First-principles data

Q: What does DFT-r2SCAN give for Rh$_{3}$Pd (I4/mmm)?
A: The calculated energy band gap is 0.00 eV.

Q: What does DFT-HSE06 give for YbCo$_{2}$ (Fd$\bar{3}$m) (+3% biaxial strain in the (001) plane)?
A: The calculated energy band gap is 0.00 eV.

Task: estimate the r²SCAN-L result for Hf$_{2}$Se$_{3}$Te (Cm) (at 8 GPa).
Answer: calculated energy band gap 0.00 eV

Task: estimate the r²SCAN+D3(BJ) result for CsTiO$_{6}$I (P312) (-3% biaxial strain in the (0001) plane).
Answer: calculated E$_{g}$^dir 2.958 eV

Task: estimate the r²SCAN+D3(BJ) result for ScHfTaO6 (P42nm) (+4.5% uniaxial strain along [100], other dimensions held).
Answer: mean clamped-ion dielectric constant 4.660 and mean long-wavelength refractive index 2.159

Task: estimate the WC result for Cs$_{2}$PtS$_{2}$ (Immm).
Answer: min. optical phonon freq. at Γ (imag. as negative) 48.97 cm-1

Task: estimate the DFT-r2SCAN result for K$_{3}$ScNb$_{2}$O$_{8}$ (P$\bar{3}$m1) (on the lattice of K3LuNb2O8).
Answer: calculated E$_{g}$^dir 4.571 eV

Q: What does DFT-r2SCAN give for Mo2C (P-31m)?
A: The atomic volume is 12.4 Å³ per atom.

Task: estimate the N12 result for wurtzite-kesterite silver zinc tin sulfide (+1.5% biaxial strain in the (001) plane, other dimensions held).
Answer: elastic strain energy 3.456 meV per atom and average in-plane normal stress (+ tensile, − compressive) 1.899 GPa

Q: What does PBEsol on HSE06 bands + spin-orbit coupling give for aluminum thiophosphate (I$\bar{4}$)?
A: The μ$_{h}$ in the basal plane at 300 K is 15.23 cm² V⁻¹ s⁻¹, the μ$_{h}$ along c at 300 K is 17.96 cm² V⁻¹ s⁻¹, the μ$_{p}$ (∥ strained plane, avg., 300 K) is 15.23 cm² V⁻¹ s⁻¹ and the out-of-plane hole mobility at 300 K (normal to the strain plane) is 17.96 cm² V⁻¹ s⁻¹.

Q: What does MS-PBEl give for Mg$_{2}$PtAg (Pmmm)?
A: The atomic volume is 16.8 Å³ per atom.

Task: estimate the DFT-HSE06 result for CdZnSi$_{2}$SbP$_{3}$ (P1) (at 2 GPa) (remark: without LO-TO splitting).
Answer: maximum zone-center phonon frequency (no LO-TO splitting) 497 cm-1